Simulation summary

formula & space group & case & method & remark & result \\
\hline
BaCuCoF6 & C2 & neutral F vacancy (site 3 of 3), 27-atom cell & PBEsol & - & total spin magnetic moment of the cell 11 μ_B; largest on-site spin moment 2.736 μ_B \\
Li4Ca2MgSi2N6 & C2/m & In substituting for Si, 1 in 4 & LDA & doubtful & total spin magnetic moment of the cell 0.485 μ_B; largest on-site spin moment 0.069 μ_B \\
Rb4Zn2PbSn & Amm2 & neutral V_Rb (site 1 of 2), supercell size: 32 atoms & HSE06 & doubtful & total spin magnetic moment of the cell 1 μ_B \\
CrSnO2 & P63/mmc & Cu substituting for Cr, 1 in 8 & HSE06 & doubtful: the run may have ended in a false, metastable or unconverged electronic or spin state & total spin magnetic moment of the cell 20.03 μ_B \\
Rb2RhF6 & P-3m1 & neutral V_Rb, supercell size: 27 atoms & AM05 & - & total spin magnetic moment of the cell 4 μ_B; largest on-site spin moment 0.815 μ_B \\
AsOF & Pna21 & neutral V_F, supercell size: 24 atoms & HLE17 & - & total spin magnetic moment of the cell 1.039 μ_B; largest on-site spin moment 0.467 μ_B \\
Ba2CaS3 & P-3m1 & P substituting for S (next to 3 Ba and 3 Ca), 1 in 12 & HLE17 & - & total spin magnetic moment of the cell 1.018 μ_B; largest on-site spin moment 0.384 μ_B \\
antifluorite disodium selenide & - & neutral V_Na, supercell size: 24 atoms & SCAN & - & total spin magnetic moment of the cell 1 μ_B; largest on-site spin moment 0.133 μ_B \\
ZrSnPt2S8 & P3m1 & neutral Li_i, supercell size: 36 atoms & rev-vdW-DF2 & doubtful & total spin magnetic moment of the cell 0.236 μ_B; largest on-site spin moment 0.033 μ_B \\
Bi2Sb2Se3Te3 & - & neutral Sb_Te (3-fold site) in a sheet, supercell size: 20 atoms & HSE06 & - & total spin magnetic moment of the cell 1 μ_B; largest on-site spin moment 0.218 μ_B \\
Cr3W4CN6 & P3m1 & vanadium substituting for W (site 3 of 4), x_V = 8.33% & PBEsol & doubtful: the cells may be in different spin or electronic states, so their differences needn't come from the stated change & total spin magnetic moment of the cell 0.527 μ_B \\
Y2Zr2O7 & C2/m & F substituting for O (4-fold site), 1 in 21 & LDA & - & total spin magnetic moment of the cell 0.988 μ_B; largest on-site spin moment 0.505 μ_B \\
cubic monocalcium silicate perovskite & - & Hf_Ca, site fraction 1/8 & PBEsol+SOC & doubtful: the moment doesn't fit the electron count, so bands are partly filled on this k-mesh & total spin magnetic moment of the cell 1.5 μ_B; largest on-site spin moment 0.963 μ_B; highest atom-resolved orbital moment mL in absolute value 0.343 μ_B \\
Lu2TiO5 & C2/c & neutral Lu vacancy, 32-atom cell & r2SCAN & - & total spin magnetic moment of the cell 3 μ_B; largest on-site spin moment 0.778 μ_B \\
InGaSTe & P-6m2 & P substituting for Te, 1 in 8 & LDA & doubtful & total spin magnetic moment of the cell 0.001 μ_B; largest on-site spin moment 0.000 μ_B \\
nickel(II) perrhenate & P-3m1 & Tc_Re, site fraction 1/6 & rVV10 & - & total spin magnetic moment of the cell 6 μ_B; largest on-site spin moment 1.613 μ_B \\
magnesium metagermanate ilmenite & - & Mo_Mg, site fraction 1/8 & r2SCAN+rVV10 & - & total spin magnetic moment of the cell 2.074 μ_B \\
InGa5S6 & P3m1 & Ge_In, site fraction 1/4 & r2SCAN+rVV10 & doubtful: the moment doesn't fit the electron count, so bands are partly filled on this k-mesh & total spin magnetic moment of the cell 0.556 μ_B; largest on-site spin moment 0.099 μ_B \\
K2NiF4-type calcium orthosilicate & - & Sb_Si, site fraction 1/5 & AM05 & - & total spin magnetic moment of the cell 0.969 μ_B; largest on-site spin moment 0.288 μ_B \\
MgCdZnO3 & P-4m2 & N_O (next to 2 Cd and 2 Zn), site fraction 1/24 & PBEsol+D3(BJ) & - & total spin magnetic moment of the cell 1 μ_B; largest on-site spin moment 0.571 μ_B \\
ordered GaAs0.125Sb0.875 & Amm2 & neutral As_i, supercell size: 32 atoms & r2SCAN & - & total spin magnetic moment of the cell 1 μ_B; largest on-site spin moment 0.317 μ_B \\
Lu5Sn3 & P63/mcm & Ti substituting for Lu (8-fold site), 10% Ti & r2SCAN & doubtful & total spin magnetic moment of the cell 2.486 μ_B; largest on-site spin moment 1.246 μ_B \\
KH3Cu2S2O10 & C2/m & Au_Cu, site fraction 1/4 & DSH & doubtful: a missing or small moment may come from starting with too little spin, or none & total spin magnetic moment of the cell 2 μ_B \\
In2BAs3 & P3m1 & Cd_In (site 4 of 4), site fraction 1/16 & AM05 & doubtful & total spin magnetic moment of the cell 0.000 μ_B; largest on-site spin moment 0.000 μ_B \\